First-principles data

[HSE06] V_O near the a-La₂O₃/a-HfO₂ interface, at a depth of 4.3 Å in amorphous HfO₂ from interface 1, 3-fold coordinated by Hf (remark: one site in one model; a nearby site is lower; a lower state of another sort isn't counted; includes a wider rearrangement of the stack; a lower structure may be missing; this method missed its lab check; includes rebonding): vertical level above valence band of amorphous La2O3 (charge +2 to +1) = 4.14 eV, relaxation energy after the vertical transition (charge +2 to +1) = 1.63 eV, vertical level above valence band of amorphous La2O3 (charge +1 to +2) = 1.47 eV, relaxation energy after the vertical transition (charge +1 to +2) = 1.04 eV, mass-weighted displacement ΔQ between the charge states (+2/+1) = 22.3 amu^½ Å
[HSE06] an O vacancy near the interface of amorphous La2O3 on amorphous SiO2, 1.5 Å into the amorphous La2O3 from interface 2, at a site bonded to 4 La (remark: one site in one model; the glass itself may hold the carrier; a lower electronic state wasn't relaxed; the defect moves or rebonds away from this site; not converged with the cell's size; this method missed its lab check; includes rebonding): vertical level above valence band of amorphous La2O3 (charge -1 to 0) = 3.12 eV, mass-weighted displacement ΔQ between the charge states (0/-1) = 8.3 amu^½ Å